Task: estimate the r²SCAN result for KBaBiWO6 [F-43m].
Answer: density 7.185 g/cm³, mean distance to the nearest neighbour 2.184 Å, lattice constant a 8.504 Å and mean distance from the Bi site to its 6 nearest neighbours 2.324 Å

Q: What does HSE06 give for CuBi2F8 [C2/m]?
A: The density is 6.604 g/cm³, the mean distance to the nearest neighbour is 2.085 Å, the lattice constant a is 9.772 Å, the lattice constant b is 7.331 Å, the lattice constant c is 4.702 Å and the β of the conventional cell is 108.9 °.

Q: What does r²SCAN give for Hf2CuSn [P4/mmm]?
A: The density is 11.75 g/cm³, the mean distance to the nearest neighbour is 2.984 Å, the lattice constant a is 4.278 Å, the lattice constant c is 4.162 Å and the mean distance from the Hf site to its 12 nearest neighbours is 2.998 Å.

Q: What does r²SCAN give for MgTiCuZn [F-43m] (+1% biaxial strain in the (110) plane)?
A: The density is 5.465 g/cm³, the mean distance to the nearest neighbour is 2.693 Å, the shortest distance from Zn to its first shell of neighbours is 2.695 Å, the longest distance from Zn to its first shell of neighbours is 2.720 Å and the strain normal to the (110) plane is -0.533 %.

Task: estimate the r²SCAN result for MgAg2SbS4 [I-42m].
Answer: density 4.147 g/cm³, mean distance to the nearest neighbour 2.491 Å, lattice constant a 5.738 Å, lattice constant c 11.92 Å and mean distance from the Ag site to its 4 nearest neighbours 2.543 Å

Q: What does r²SCAN give for In2Al4P3As3 [P3m1]?
A: The density is 3.875 g/cm³, the mean distance to the nearest neighbour is 2.428 Å, the lattice constant a is 4.035 Å, the lattice constant c is 19.92 Å and the mean distance from the In site to its 4 nearest neighbours is 2.545 Å.

Q: What does r²SCAN give for NbRu2Al [Fm-3m] (-1.6% uniaxial strain along [001])?
A: The density is 9.249 g/cm³, the mean distance to the nearest neighbour is 2.658 Å, the shortest distance from Ru to its first shell of neighbours is 2.658 Å, the longest distance from Ru to its first shell of neighbours is 2.658 Å and the mean transverse strain is 0.413 %.

Task: estimate the PBEsol result for Y6InGa2P3 [C2/m].
Answer: density 5.077 g/cm³, mean distance to the nearest neighbour 2.807 Å, lattice constant a 6.700 Å, lattice constant b 11.58 Å, lattice constant c 7.750 Å and β of the conventional cell 106.7 °

Task: estimate the r²SCAN result for Nb5Ag [Cmmm].
Answer: density 8.878 g/cm³, mean distance to the nearest neighbour 2.797 Å, lattice constant a 4.687 Å, lattice constant b 13.54 Å, lattice constant c 3.374 Å and mean distance from the Ag site to its 14 nearest neighbours 3.052 Å

Q: What does r2SCAN+D3(BJ) give for ordered SnS1.5Te0.5 [Pm]?
A: The density is 4.918 g/cm³, the mean distance to the nearest neighbour is 2.629 Å, the lattice constant a is 6.514 Å, the lattice constant b is 3.772 Å, the lattice constant c is 6.683 Å and the β of the conventional cell is 108.5 °.

Task: estimate the r²SCAN result for BaIn2SnO6 [R3].
Answer: density 6.855 g/cm³, mean distance to the nearest neighbour 2.155 Å, lattice constant a 5.683 Å, lattice constant c 15.11 Å and mean distance from the Ba site to its 6 nearest neighbours 2.736 Å

Q: What does rVV10 give for Sr2CuZn [R3m]?
A: The density is 3.884 g/cm³, the mean distance to the nearest neighbour is 2.910 Å, the lattice constant a is 4.430 Å, the lattice constant c is 22.95 Å and the mean distance from the Sr site to its 6 nearest neighbours is 3.264 Å.

Q: What does r²SCAN give for CsVTe3 [C2221]?
A: The density is 5.335 g/cm³, the mean distance to the nearest neighbour is 2.821 Å, the lattice constant a is 8.085 Å, the lattice constant b is 14.26 Å, the lattice constant c is 6.121 Å and the mean distance from the Te site to its first shell of neighbours is 2.600 Å.

Task: estimate the r²SCAN result for TaGeSi [Fdd2].
Answer: density 10.12 g/cm³, mean distance to the nearest neighbour 2.563 Å, lattice constant a 4.863 Å, lattice constant b 8.685 Å, lattice constant c 8.754 Å and mean distance from the Ta site to its 10 nearest neighbours 2.772 Å

Q: What does r²SCAN give for CsK3Au2Sb2 [Pm]?
A: The density is 5.077 g/cm³, the mean distance to the nearest neighbour is 3.116 Å, the lattice constant a is 6.374 Å, the lattice constant b is 6.786 Å, the lattice constant c is 7.082 Å and the β of the conventional cell is 108.6 °.

Task: estimate the r²SCAN result for Li3Zn [P63/mmc].
Answer: density 2.154 g/cm³, mean distance to the nearest neighbour 2.778 Å, lattice constant a 5.718 Å, lattice constant c 4.694 Å and mean distance from the Li site to its 12 nearest neighbours 2.870 Å